{"formula": "YNi₃Zn₂", "sg": "P6/mmm, No. 191", "xc": "PBEsol", "compression modulus [GPa]": 138}
{"formula": "TiTa2W3", "sg": "P-3m1", "xc": "PET-OMat-S (machine-learned potential)", "compression modulus [GPa]": 219}
{"formula": "Rb₂TeO₄", "sg": "I4̄2m, No. 121", "xc": "PBEsol", "compression modulus [GPa]": 16}
{"formula": "half-Heusler TiPdGe", "xc": "PET-OMat-S (machine-learned potential)", "compression modulus [GPa]": 135}
{"formula": "Hf2GaP", "sg": "P63/mmc", "xc": "MACE-MPA-0 (machine-learned potential)", "compression modulus [GPa]": 115}
{"formula": "Ba₂BiNbO₆", "sg": "C2/m, No. 12", "xc": "PBEsol", "compression modulus [GPa]": 133}
{"formula": "AuCuCl₆", "sg": "R3̄, No. 148", "xc": "PBEsol", "compression modulus [GPa]": 26}
{"formula": "Sc₂AlO", "sg": "P6₃/mmc, No. 194", "xc": "HSE06", "compression modulus [GPa]": 116}
{"formula": "Be₂CdZnO₄", "sg": "P3m1, No. 156", "xc": "GAM", "compression modulus [GPa]": 124}
{"formula": "Ag₂MgGeTe₄", "sg": "I4̄, No. 82", "xc": "LDA", "compression modulus [GPa]": 52}
{"formula": "ScCuAl₂", "sg": "P4/mmm, No. 123", "xc": "HISS", "compression modulus [GPa]": 93}
{"formula": "NiAg₂Sn₂", "sg": "P6̄m2, No. 187", "xc": "PBEsol", "compression modulus [GPa]": 103}
{"formula": "Y₂Sc₂InN₅", "sg": "Immm, No. 71", "xc": "PET-OMat-S (machine-learned potential)", "compression modulus [GPa]": 163}
{"formula": "NbPd₂Pt", "sg": "P4/mmm, No. 123", "xc": "MACE-MPA-0 (machine-learned potential)", "compression modulus [GPa]": 185}
{"formula": "K₃NaSe₂", "sg": "P4̄m2, No. 115", "xc": "PBEsol", "compression modulus [GPa]": 19}
{"formula": "AlNiCu", "sg": "Imma, No. 74", "xc": "PBEsol", "compression modulus [GPa]": 164}
{"formula": "Ga₂SiS", "sg": "I4̄2d, No. 122", "xc": "PBEsol", "compression modulus [GPa]": 67}
{"formula": "HfTiNbZn", "sg": "P4mm, No. 99", "xc": "SevenNet-l3i5 (machine-learned potential)", "compression modulus [GPa]": 118}
{"formula": "Nb₃Mo₃PtAl", "sg": "Pmm2, No. 25", "xc": "PET-OMat-S (machine-learned potential)", "compression modulus [GPa]": 191}
{"formula": "Sc₃MnPb₂", "sg": "P3̄m1, No. 164", "xc": "PBEsol", "compression modulus [GPa]": 72}
{"formula": "TaWRu₄Pt₂", "sg": "C2/m, No. 12", "xc": "PBEsol", "compression modulus [GPa]": 323}
{"formula": "MgBi2Te4", "sg": "R-3m", "xc": "SevenNet-l3i5+D3(BJ) (machine-learned potential)", "compression modulus [GPa]": 37}
{"formula": "ZrHf2C2", "sg": "Immm", "xc": "PET-MAD-S 1.6 (machine-learned potential)", "compression modulus [GPa]": 143}
{"formula": "FrCs₃I₄", "sg": "Cmmm, No. 65", "xc": "HSE06", "compression modulus [GPa]": 9}
{"formula": "Ba₂GeO₄", "sg": "Ama2, No. 40", "xc": "SevenNet-l3i5 (machine-learned potential)", "compression modulus [GPa]": 62}
{"formula": "AlMo₄", "sg": "I4/m, No. 87", "xc": "PET-MAD-S 1.6 (machine-learned potential)", "compression modulus [GPa]": 191}
{"formula": "Ir₃Ge", "sg": "I4/mcm, No. 140", "xc": "HSE06", "compression modulus [GPa]": 323}
{"formula": "MgZrNi₄", "sg": "F4̄3m, No. 216", "xc": "PBEsol", "compression modulus [GPa]": 169}
{"formula": "Sn₂PbSi", "sg": "C2, No. 5", "xc": "PET-MAD-S 1.6 (machine-learned potential)", "compression modulus [GPa]": 45}
{"formula": "CdRu₂Al₃", "sg": "P4/mmm, No. 123", "xc": "HSE06", "compression modulus [GPa]": 121}
{"formula": "RhNi₂AgAl₄", "sg": "P4/mmm, No. 123", "xc": "HSE06", "compression modulus [GPa]": 157}
{"formula": "B₃AlP₂Sb₂", "sg": "P3m1, No. 156", "xc": "PBEsol", "compression modulus [GPa]": 106}